First-principles data

Compound & Symmetry & System & Theory & Remark & Pair association energy (negative favors association) [eV] \\
\hline
Rh$_9$BiP$_5$ & #3 & far configuration & r²SCAN-L & doubtful: it includes the strain energy of another functional's geometry & 0.182 \\
Mg$_7$PbGe$_4$ & #12 & near configuration & PBEsol & doubtful: the cells may differ in a second way, such as a distortion that only some of them made, so their differences needn't come from the stated change & 0.009 \\
Ta$_2$Sn$_4$Pt$_2$PSe$_{15}$ & #6 & middle one of the dopant pairs & HSE06 & doubtful: it includes the strain energy of another functional's geometry & -0.342 \\
Sr6Y3CdAg5 & C2/m & far pair & HSE06 & doubtful: it includes the strain energy of another functional's geometry & -0.015 \\
Mg$_2$Nb$_{16}$C$_9$ & #8 & far configuration & PET-MAD-S 1.6 (machine-learned potential) & - & 0.021 \\
Sr4CaB3PN5 & Pm & far pair & LDA & doubtful: it includes the strain energy of another functional's geometry & -1.543 \\
WAu$_9$Sn$_2$ & #1 & middle one of the dopant pairs & HISS & doubtful: it includes the strain energy of another functional's geometry & -0.262 \\
In$_2$Al$_6$SnSb$_7$ & #44 & middle one of the dopant pairs & HSE06 & doubtful: it includes the strain energy of another functional's geometry & -0.201 \\